First-principles data

[r2SCAN meta-GGA] B7 C1 Sc4 [Pmm2], intermediate pair: shortest C···C pair distance d_min = 3.090 Å
[sX-LDA] Pb6 S5 Te1 [C2/m], (100) face, slab thickness = 10.4 Å: theoretical minimum direct band gap = 1.060 eV
[HISS] rhombohedral bismuth ferrite, molybdenum-for-iron substitution (MoFe), on 1 of 6 sublattice sites (remark: doubtful): theoretical widest band gap in the vicinity of the Fermi level = 2.336 eV
[r2SCAN meta-GGA] Al2 Cu5 Ga1 [I4/mmm], (100) face, slab thickness = 6.3 Å (remark: doubtful): D(E) averaged from about 0.2 eV below to about 0.2 eV above EF = 0.333 states/eV per atom
[r2SCAN+D3(BJ)-ATM] Ca4 N2 Pd1 [Cmcm]: theoretical widest band gap in the vicinity of the Fermi level = 0.716 eV, theoretical energy gap between occupied and unoccupied states = 0.716 eV
[PET-OMat-S (machine-learned potential)] Fe3NiN [Pm-3m]: polycrystalline P-wave velocity = 4.987 km s⁻¹, speed of sound (shear waves, polycrystal) = 2.386 km s⁻¹, elastic Debye temperature θD = 362.4 K
[HSE06 hybrid DFT] As2 P1 Pd8 [C2/m], (100) face, slab thickness = 13.5 Å: theoretical bandgap energy = 0.0 eV
[HSE06 hybrid DFT] N1 Zr4, (110)-cut slab, t ≈ 11 Å, outermost Zr atoms replaced with Hf: work function φ = 3.2 eV